Computed values

With r2SCAN+U shifted to the HSE06 gap, we obtain for tetragonal GaTaVO6 (P4_2nm) an energy at which direct absorption first reaches 1 per micrometre of 3.20 eV, a computed energy difference ΔE (absorption onset minus band gap) of 0.01 eV, an energy at which direct absorption first reaches 10 per micrometre of 4.30 eV, a direct absorption coefficient at 589 nm of 0.00 per μm and a theoretical maximum power conversion efficiency of a 0.5 μm thick solar cell from direct absorption of 2.1 %. Calculations on SrHf3As4 (P63/mmc) with r2SCAN yield an E_f of -1.19 eV atom⁻¹.